First-principles data

Within DFT-r2SCAN, Li$_7$NpSe$_6$ (R3) is found to have an electron effective mass of 5.20 m_0.
NaAu(CN$_3$S$_2$)$_2$·3H$_2$O (P-1) was studied in r2SCAN+rVV10, where its electron effective mass equals 3.40 m_0.
LiPF (P-3m1) was studied in r2SCAN+rVV10, where its electron effective mass equals 0.35 m_0.
Within r2SCAN+rVV10, Al$_2$Se$_2$S (I4$_1$md) is found to have an electron effective mass of 0.41 m_0.
Within r2SCAN+rVV10, Tl$_2$PbBe$_2$F$_8$ (R-3m) is found to have an electron effective mass of 1.10 m_0.
Within r2SCAN+rVV10, H$_5$IO$_6$ (P2$_1$/c) is found to have an electron effective mass of 0.67 m_0.
Within DFT-r2SCAN, SrPH (P21/m) is found to have an electron effective mass of 0.43 m_0.
Within DFT-r2SCAN, Sc$_2$(TeO$_3$)$_3$ (Pnma) is found to have an electron effective mass of 2.20 m_0.
CaO$_2$ (Cmcm) was studied in DFT-r2SCAN, where its electron effective mass equals 0.92 m_0.
SrAgF$_4$ (C2/m) was studied in DFT-r2SCAN, where its electron effective mass equals 21.00 m_0.
SrCa$_3$N$_2$I$_2$ (P3m1) was studied in DFT-r2SCAN, where its electron effective mass equals 0.80 m_0.
Within r2SCAN+rVV10, (N$_2$H$_6$)(H$_2$PO$_4$)$_2$ (P2$_1$/c) is found to have an electron effective mass of 0.73 m_0.
Within DFT-r2SCAN, Sr$_3$BiV$_3$O$_{12}$ (C2/m) is found to have an electron effective mass of 3.20 m_0.
Within r2SCAN+rVV10, Rb2Pa2NpSe6 (C2/m) is found to have an electron effective mass of 1.40 m_0.
AgInHfS$_4$ (Imma) was studied in DFT-r2SCAN, where its electron effective mass equals 0.41 m_0.
Within DFT-r2SCAN, Li$_2$CN$_2$ (I4/mmm) is found to have an electron effective mass of 0.74 m_0.